| crystal | symmetry | case | theory | result |
|---|---|---|---|---|
| Zn3Bi2 | Pn-3m | on the lattice of Zn3Sb2 | GGA-PBEsol | density of states within about 0.2 eV of the Fermi level 0.218 states/eV per atom |
| In2Ga3N5 | C2 | - | GGA-PBE | bulk modulus 149 GPa |